Computed values

Sr5V3O12F (P63/m), (0001) surface / r2SCAN+rVV10 / E_vac − E_CBM (semilocal DFT): 1.74 eV / semilocal IP: 6.16 eV
(1 1 2) SrTe2 surface (No. 140) / r2SCAN+rVV10 (remark: about 0.4 eV more on a face of like energy) / E_vac − E_CBM (semilocal DFT): 3.54 eV / semilocal IP: 3.98 eV
β-GaO(OH), (0 1 0) surface / r2SCAN+rVV10 / E_vac − E_CBM (semilocal DFT): 1.44 eV / semilocal IP: 5.60 eV
(1 0 0) double perovskite Ba2ScTaO6 surface / DFT (r2SCAN) (remark: from the mean of two faces 2.4 eV apart) / E_vac − E_CBM (semilocal DFT): 1.42 eV / semilocal IP: 5.05 eV
(1 1 0) chalcopyrite LiGaTe2 surface / r2SCAN+rVV10 / E_vac − E_CBM (semilocal DFT): 3.66 eV / semilocal IP: 5.61 eV
BaTe2 (I4/mcm), (112) surface / r2SCAN+rVV10 / E_vac − E_CBM (semilocal DFT): 3.25 eV / semilocal IP: 3.97 eV
(1 1 0) Be2GeSiN4 surface (No. 82) / DFT (r2SCAN) / E_vac − E_CBM (semilocal DFT): 2.77 eV / semilocal IP: 6.83 eV
CaTeO3 (Pmmn), (001) surface / r2SCAN+rVV10 (remark: the crystal distorts in a learned potential) / E_vac − E_CBM (semilocal DFT): 1.66 eV / semilocal IP: 5.04 eV
(0 0 1) scheelite-type SrMoO4 surface / r2SCAN+rVV10 / E_vac − E_CBM (semilocal DFT): 3.36 eV / semilocal IP: 7.49 eV
(1 1 1) Sc2Ti2O7 surface (No. 12) / r2SCAN+rVV10 (remark: about 0.9 eV more on a face of like energy) / E_vac − E_CBM (semilocal DFT): 2.90 eV / semilocal IP: 7.10 eV
(1 0 0) Ag3TaSe2S2 surface (No. 5) / r2SCAN+rVV10 / E_vac − E_CBM (semilocal DFT): 4.85 eV / semilocal IP: 6.01 eV
(0001) MoSeS surface (No. 164) / r2SCAN+rVV10 (remark: about 0.7 eV less on a face of like energy) / E_vac − E_CBM (semilocal DFT): 4.74 eV / semilocal IP: 5.59 eV